First-principles data

V2CoIrSi2 in P-4m2, +2% uniaxial strain along [110], other dimensions held; hybrid DFT (HSE06); mean distance to the nearest neighbour: 2.392 Å; shortest distance from Co to its first shell of neighbours: 2.354 Å; longest distance from Co to its first shell of neighbours: 2.374 Å
IrRu7 in I4/mmm, tetragonal, lattice parameters set to Fe7Ir values; DFT (PBEsol); mean distance to the nearest neighbour: 2.458 Å; mean distance from the Ru site to its first shell of neighbours: 2.579 Å
SnH2F2 in C2/c, monoclinic, at a pressure of 2 GPa; r2SCAN+D3(BJ); mean distance to the nearest neighbour: 1.914 Å; shortest distance from F to its first shell of neighbours: 2.295 Å; longest distance from F to its first shell of neighbours: 2.295 Å
GeAs2S2Te2 in Pmm2, orthorhombic, lattice parameters set to GeSb2S2Te2 values; DFT (r2SCAN); mean distance to the nearest neighbour: 2.433 Å; mean distance from the As site to its first shell of neighbours: 2.914 Å
MgVF6 in C2/m, +2% biaxial strain in the (100) plane, other dimensions held; DFT (r2SCAN); mean distance to the nearest neighbour: 1.827 Å; shortest distance from F to its first shell of neighbours: 1.757 Å; longest distance from F to its first shell of neighbours: 1.986 Å
AlIn5N3As3 in P3m1, trigonal, [0001], [11-20] shear strain component = +4.5%; DFT (r2SCAN); mean distance to the nearest neighbour: 2.247 Å; shortest distance from N to its first shell of neighbours: 1.881 Å; longest distance from N to its first shell of neighbours: 2.307 Å
Mg2V3HfC2 in P3m1, trigonal, lattice parameters set to HfV3Pb2C2 values; DFT (r2SCAN); mean distance to the nearest neighbour: 2.320 Å; mean distance from the Mg site to its 12 nearest neighbours: 3.126 Å
ordered K0.5Na0.5CuTe0.5Se0.5 in P-3m1, trigonal, [11-20], [1-100] shear strain component = +1.8%; DFT (r2SCAN); mean distance to the nearest neighbour: 2.744 Å; shortest distance from Te to its first shell of neighbours: 2.475 Å; longest distance from Te to its first shell of neighbours: 2.480 Å
Ba4N2BrI in R-3m, on the lattice of Sr4N2BrI; DFT (r2SCAN); mean distance to the nearest neighbour: 2.841 Å; mean distance from the Ba site to its 3 nearest neighbours: 2.685 Å
AuNi3C in Pm-3m, cubic, lattice parameters set to Ni3AuO values; DFT (r2SCAN); mean distance to the nearest neighbour: 2.077 Å; mean distance from the C site to its 6 nearest neighbours: 1.919 Å
Cr2Ta2Ti2C3 in C2/m, monoclinic, lattice parameters set to Ti2Ta2Nb2C3 values; DFT (r2SCAN); mean distance to the nearest neighbour: 2.094 Å; mean distance from the Cr site to its 3 nearest neighbours: 2.064 Å
PtZrSi in Pnma, orthorhombic, +3.6% [100] uniaxial strain, lateral dimensions fixed; DFT (r2SCAN); mean distance to the nearest neighbour: 2.590 Å; shortest distance from Pt to its first shell of neighbours: 2.483 Å; longest distance from Pt to its first shell of neighbours: 2.666 Å
LiNa2SbS4 in I-4, tetragonal, lattice parameters set to Na2LiSbSe4 values; DFT (PBEsol); mean distance to the nearest neighbour: 2.569 Å; mean distance from the S site to its 2 nearest neighbours: 2.467 Å
IrCo3Ti4P4 in P-43m, cubic, lattice parameters set to Ti4Co3IrAs4 values; hybrid DFT (HSE06); mean distance to the nearest neighbour: 2.416 Å; mean distance from the P site to its 10 nearest neighbours: 2.661 Å
Si5S6 in C2/m, monoclinic, +1.6% [100] uniaxial strain, lateral dimensions fixed; DFT (r2SCAN); mean distance to the nearest neighbour: 2.339 Å; shortest distance from Si to its first shell of neighbours: 2.325 Å; longest distance from Si to its first shell of neighbours: 2.824 Å
PbSn2Si5 in Cmm2, orthorhombic, lattice parameters set to Sn2GeSi5 values; DFT (r2SCAN); mean distance to the nearest neighbour: 2.424 Å; mean distance from the Pb site to its 4 nearest neighbours: 2.634 Å
Cu4Al3 in I4/mmm, tetragonal, lattice parameters set to Ti3Cu4 values; DFT (r2SCAN); mean distance to the nearest neighbour: 2.572 Å; mean distance from the Al site to its first shell of neighbours: 2.786 Å
Fe8GaC4 in I4/m, on the lattice of Fe8GaN4; DFT (PBEsol); mean distance to the nearest neighbour: 1.922 Å; mean distance from the C site to its 6 nearest neighbours: 1.893 Å
bismuth tungsten oxide in Aea2, orthorhombic, +2% equibiaxial strain in (100), other strain components zero; hybrid DFT (HSE06); mean distance to the nearest neighbour: 1.955 Å; shortest distance from O to its first shell of neighbours: 1.775 Å; longest distance from O to its first shell of neighbours: 2.847 Å
BaGe7P12 in R-3, rhombohedral, +2% equibiaxial strain in (0001), other strain components zero; DFT (r2SCAN); mean distance to the nearest neighbour: 2.321 Å; shortest distance from Ge to its first shell of neighbours: 2.321 Å; longest distance from Ge to its first shell of neighbours: 2.586 Å
Al2Pt3Co in P4mm, tetragonal, lattice parameters set to CoNi3Al2 values; DFT (PBEsol); mean distance to the nearest neighbour: 2.367 Å; mean distance from the Pt site to its 8 nearest neighbours: 2.508 Å
beta-tellurium(IV) oxide, -4.5% equibiaxial strain in (001), other strain components zero; HSE06+D3; mean distance to the nearest neighbour: 1.898 Å; shortest distance from Te to its first shell of neighbours: 1.895 Å; longest distance from Te to its first shell of neighbours: 2.117 Å
barium titanium selenide in I4/mcm, tetragonal, lattice parameters set to BaZrSe3 values; DFT (r2SCAN); mean distance to the nearest neighbour: 2.789 Å; mean distance from the Ti site to its 6 nearest neighbours: 2.641 Å
Ti2CaO4 in Cmcm, orthorhombic, [100], [001] shear strain component = +3%; DFT (r2SCAN); mean distance to the nearest neighbour: 2.046 Å; shortest distance from O to its first shell of neighbours: 1.966 Å; longest distance from O to its first shell of neighbours: 2.415 Å